Calculated properties

| crystal | symmetry | system | experiment | functional | remark | calculated band-gap energy [eV] |
|---|---|---|---|---|---|---|
| hexagonal LaLuO3 (lanthanum lutetium oxide) | P63/mmc | - | LaLuO3 (perovskite, Pnma): optical gap = 5.6 eV | HISS+SOC | - | 5.44 |
| AlInN2 | P-4m2 | - | Al0.5In0.5N (alloy, wurtzite, P63mc): optical gap = 2.56 eV (film, sputtered on sapphire, degenerate n-type 10^20-10^21 cm-3, Burstein-Moss shifted) | PBE0 | - | 2.94 |
| Ni3Au3Pd2 | C222 | - | - | HISS | - | 0.00 |
| tetragonal intermetallic VNi | P4/mmm | - | - | rMS-RPBEl | - | 0.00 |
| orthorhombic PbCd4Te5 (lead cadmium telluride) | Imm2 | - | - | DD-r2SCANH | - | 2.03 |
| Zr4PdHg | P4/mmm | - | - | hybrid DFT (HSE06) | - | 0.00 |
| orthorhombic ScIn2S4 (scandium indium sulfide) | Imma | - | - | HISS | - | 0.00 |
| hexagonal Cd3STe2 | P63mc | - | - | DFT (r2SCAN) | - | 0.62 |
| hexagonal AgLaO2 (silver lanthanum oxide) | P63/mmc | - | - | hybrid DFT (HSE06) | - | 2.63 |
| orthorhombic Pb3SeTe2 | Immm | +2% biaxial strain parallel to (001) | - | LC-ωPBE | - | 4.32 |
| monoclinic CaPb2SnTe4 (calcium lead tin telluride) | P2/m | +2.4% [001] uniaxial strain | - | DD-r2SCANH | - | 0.87 |
| HfNbAl4 | F-43m | - | - | DFT (PBEsol) | - | 0.00 |
| monoclinic InAlGa2O6 (indium aluminum gallium oxide) | Cm | - | - | DFT-LDA | - | 2.27 |
| orthorhombic Mg5S3SeTe | Imm2 | pressure: 1 GPa | - | WC | - | 1.59 |
| K2CaSn2S4 | C2/m | +3.6% biaxial strain in the (100) plane, other dimensions held | - | r2SCAN0+SOC | - | 2.32 |
| orthorhombic NbMo2Si6 (niobium molybdenum silicide) | C222 | +2% (001) biaxial strain, out-of-plane dimension fixed | - | hybrid DFT (HSE06) | - | 0.00 |
| monoclinic HfO2 | - | -3.6% [100] uniaxial strain | unstrained HfO2 (monoclinic, P21/c): band gap = 5.7 eV | PBE0 | - | 6.48 |
| ScBiO3 | C2/m | - | - | hybrid DFT (HSE06) | - | 3.39 |
| hexagonal Ca2Cu2PAs | P-6m2 | +1.6% strain along the [1-100] axis, no transverse cell relaxation | - | hybrid DFT (HSE06) | - | 0.63 |
| orthorhombic AlBNP | Pmc21 | +1.5% biaxial strain parallel to (100) | - | GW (G0W0 from r2SCAN) | doubtful: the pseudopotential, basis or grid may have caused an error | 1.73 |
| tetragonal ordered ScTe0.5Se1.5 | P-4m2 | - | - | hybrid DFT (HSE06) | - | 0.00 |
| trigonal ZnAl2SnO6 (zinc aluminum tin oxide) | P-3m1 | - | - | vdW-DF2 | - | 0.00 |
| tetragonal Ba2Zn2AsSbF2 | P4mm | - | - | PBE0-1/3 | - | 1.69 |
| Zr3RhGa3Ge2 | P-62m | - | - | DFT (PBEsol) | - | 0.00 |